DFT results

DFT-PBEsol predicts that La₄Ir₈Si₇Ge [I-42m, No. 121] has a formation enthalpy of -1.0 eV per atom. DFT-PBEsol predicts that the (10-10) surface of Mg5Bi [P-62m] (14.4 Å film) has a surface energy per unit area of 0.7 J/m^2.